First-principles data

Cu$_{6}$CoO$_{8}$ (Fm$\bar{3}$m); DFT-HSE06; computed electronic band gap: 0.35 eV
Sr$_{2}$BiPoO$_{6}$ (P2$_{1}$/c); DFT-r2SCAN; computed electronic band gap: 0.00 eV
Cs3LiPu2S6 (C2/m); DFT-HSE06; computed electronic band gap: 1.73 eV
LaMn$_{3}$Ga$_{4}$O$_{12}$ (Im$\bar{3}$); DFT-HSE06; computed electronic band gap: 4.40 eV
Cs3OF (P21/m); DFT-HSE06; computed electronic band gap: 2.60 eV
Nb$_{5}$Rh (Cmmm); DFT-r2SCAN; computed electronic band gap: 0.00 eV
Y$_{3}$RhSn$_{3}$ (C2/m); DFT-r2SCAN; computed electronic band gap: 0.00 eV
Na$_{3}$TcCl$_{7}$ (Cm); DFT-HSE06; computed electronic band gap: 3.18 eV